r2SCAN+U gives CdNiF5 (space group P-1, triclinic) a calculated density of 4.97 g cm⁻³ and a signed distance to the hull of all other phases (positive above) of 7 meV per atom. r2SCAN+U gives Sr2CoMnO6 (space group I4/mmm, tetragonal) a calculated density of 5.61 g cm⁻³, a signed distance to the hull of all other phases (positive above) of 61 meV per atom and a DOS at EF of 0.44 per eV per atom. r2SCAN predicts that Sr4Hg3O7 (space group R-3m, rhombohedral) has a calculated density of 6.43 g cm⁻³, a signed distance to the hull of all other phases (positive above) of 5 meV per atom and an E_coh of 4.04 eV per atom. r2SCAN+rVV10 gives Cu2O(SO4) (space group P-1, triclinic) a calculated density of 4.29 g cm⁻³, a signed distance to the hull of all other phases (positive above) of 24 meV per atom and an E_coh of 4.32 eV per atom. Experimentally, Cu2O(SO4) (dolerophanite, C2/m) has a density of 4.171 g/cm³ (298 K, X-ray diffraction). r2SCAN gives Co3NiSi2 (space group P21/m, monoclinic) a calculated density of 7.71 g cm⁻³, a signed distance to the hull of all other phases (positive above) of 10 meV per atom, an E_coh of 5.06 eV per atom and a DOS at EF of 0.42 per eV per atom. r2SCAN gives Ca6Sn3S10 (space group I-4m2, tetragonal) a calculated density of 3.28 g cm⁻³, an E_coh of 4.41 eV per atom and a DOS at EF of 0.09 per eV per atom. r2SCAN gives trirutile MgTa2O6 a calculated density of 7.81 g cm⁻³ and an E_coh of 6.99 eV per atom. r2SCAN+U predicts that FeO (space group I41/a) has a calculated density of 5.80 g cm⁻³. In experiments on FeO (Fm-3m), the density is 5.75 g/cm³. r2SCAN predicts that Sr5Tl3 (space group I4/mcm) has a calculated density of 5.55 g cm⁻³ and a DOS at EF of 0.91 per eV per atom. r2SCAN+rVV10 gives TaMoTcTe6 (space group P1, triclinic) a calculated density of 8.07 g cm⁻³, a signed distance to the hull of all other phases (positive above) of -5 meV per atom and an E_coh of 4.36 eV per atom. optB86b-vdW predicts that TlGaCl4 (space group I41/a, tetragonal) has a calculated density of 3.95 g cm⁻³ and a signed distance to the hull of all other phases (positive above) of 7 meV per atom. r2SCAN+U gives KCrWF7 (space group Cm, monoclinic) a calculated density of 4.93 g cm⁻³ and a signed distance to the hull of all other phases (positive above) of 116 meV per atom.